Simulation summary

body-centered cubic niobium, [001] axis strained uniaxially by -0.75% by BLYP -> calculated band gap 0.00 eV; vs measured: unstrained Nb (Im-3m): band gap = 0 eV (a metal, no gap)
Al5As2P3 (R3m), -0.75% biaxial strain in the (0001) plane by r2SCAN meta-GGA -> energy relative to the unstrained cell 1.450 meV/atom, mean in-plane stress, positive in tension -1.458 GPa
TaPd<sub>5</sub> (Cmmm), +1.6% equibiaxial strain in (010) by GAM -> volume 16.1 Å³/atom
SnCdS<sub>2</sub> (P-3m1), keeping the SnHgS<sub>2</sub> lattice by rSCAN -> density of states within about 0.2 eV of the Fermi level 0.207 states/eV per atom, mean Fermi velocity 4.117 10⁵ m/s